Calculated properties

r2SCAN predicts that TiRuTe in F-43m, No. 216 ((111) in-plane biaxial strain of +4.5%, no out-of-plane cell relaxation) (remark: doubtful) has a CBM effective mass of 0.73 m_0.

WC gives YBa2Cu3O7 in Pmmm (+2% uniaxial strain along [100], other dimensions held) (remark: doubtful) an electronic DOS in a window of about ±0.4 eV centered on the Fermi energy of 0.360 states/eV per atom.

AM05 gives B2 MnAu in Pm-3m a total magnetic moment per atom of 0.00 μB/atom.

PBEsol predicts that BaPbZr<sub>2</sub>O<sub>6</sub> in Pmm2, No. 25 has a lowest optical phonon frequency at Γ (imaginary shown as negative) of 43.35 cm-1, a mean electronic dielectric constant ε<sub>∞</sub> of 5.477 and a directionally averaged long-wavelength refractive index of 2.340.

SCAN predicts that TaW2CN2 in P3m1 (at 2 GPa) has an electronic DOS in a window of about ±0.4 eV centered on the Fermi energy of 0.474 states/eV per atom.

r2SCAN+D3(BJ) predicts that W<sub>2</sub>Mo<sub>2</sub>Se<sub>3</sub>Te<sub>5</sub> in Pm, No. 6 has a unit cell dimension a of 6.140 Å, a lattice parameter b of 3.420 Å, a lattice parameter c of 13.72 Å, a density of 8.270 g/cc, a mean NN distance of 2.646 Å and a ∠(a, c) of the conventional cell of 91.33 degrees.

PBEsol gives Al<sub>5</sub>BN<sub>6</sub> in R3, No. 146 a direction-averaged hole mass m<sub>h</sub> (harmonic mean) of 0.679 m_0.

rev-vdW-DF2 gives NbPI in P-6m2, No. 187 a V/N of 25.2 A^3/atom.